DFT results

| Compound | Symmetry | Functional | Real permittivity ε′ at 633 nm | Imaginary permittivity ε″ at 633 nm |
|---|---|---|---|---|
| Ca3Sc2TaN6 | C2/m, No. 12 | r²SCAN | 8.5 | 1.6 |
| YSc5Al6 | Immm, No. 71 | r²SCAN | -0.68 | 31 |
| Ca2InSn5 | Pbam, No. 55 | r²SCAN | -29 | 21 |
| IrZn3 | I4/mmm, No. 139 | r²SCAN | -3.1 | 15 |
| CaLaPtGe2 | C2/m | r²SCAN | 3.3 | 13 |
| CaAu2Ga5 | Immm | r²SCAN | -12 | 31 |
| Ca3Au4Zn2 | C2/m, No. 12 | r²SCAN | -8.7 | 14 |
| Y3Pd3Al2 | P63/mcm, No. 193 | r²SCAN | -4.2 | 18 |